{"compound": "RhIrZn4Si2", "space_group": "#187", "method": "r2SCAN", "ΔEf [eV per atom]": -0.44}
{"compound": "Rb2AgZnF6", "space_group": "#139", "method": "r2SCAN", "ΔEf [eV per atom]": -2.43}
{"compound": "NbNi3Zn2", "space_group": "#123", "method": "r2SCAN", "ΔEf [eV per atom]": -0.23}
{"compound": "Ca2La2Zn3", "space_group": "#166", "method": "r2SCAN", "ΔEf [eV per atom]": -0.21}
{"compound": "Ag3Ga2Al6", "space_group": "#166", "method": "r2SCAN", "ΔEf [eV per atom]": 0.03}
{"compound": "SrCuScTe2S", "space_group": "#63", "method": "r2SCAN", "ΔEf [eV per atom]": -1.47}
{"compound": "VPdAu", "space_group": "#15", "method": "r2SCAN", "ΔEf [eV per atom]": -0.26}
{"compound": "Np2Rh3Ir3", "space_group": "#47", "method": "r2SCAN", "ΔEf [eV per atom]": -0.54}